First-principles data

the magnesium manganese vanadium oxide Mg$_4$Mn$_5$V$_6$O$_{24}$ [I$\bar{4}$] (element: Mg) was studied in r²SCAN+U, where its average binding energy of the Mg atoms equals 6.66 eV atom⁻¹, its average voltage for full Mg extraction equals 3.33 V, its relative volume increase over the lattice with all magnesium extracted equals 19.6 %, its energy of the fully Mg-extracted structure relative to competing phases equals 117 meV per atom and its hull distance of the fully Mg-depleted structure equals 117 meV per atom.